Calculated properties

We ran r2SCAN+rVV10//rev-vdW-DF2 on the reaction RuCp2(g) + 5 H2(g) → Ru(s) + 5 C2H4(g) (remark: this method missed its lab check, putting depositions too far uphill) and found that its Gibbs reaction energy at 200 °C, all gases at 1 bar each is 0.15 eV, its Gibbs reaction energy at 300 °C, all gases at 1 bar each is 0.09 eV and its Gibbs reaction energy at 400 °C, all gases at 1 bar each is 0.05 eV.
We ran rev-vdW-DF2 on the reaction 13/2 [Al(N(CH3)2)3]2(g) + 12 Ti(CH3)Cl3(g) → Ti3Al(s) + 12 Al(N(CH3)2)2(CH3)(g) + 9 TiCl4(g) + 15/2 HN(CH3)2(g) + 15/2 CH3NCH2(g) (remark: this method missed its lab check, putting depositions too far uphill) and found that its Gibbs reaction energy at 300 °C, all gases at 1 bar each is 3.90 eV and its Gibbs reaction energy at 400 °C, all gases at 1 bar each is 0.84 eV.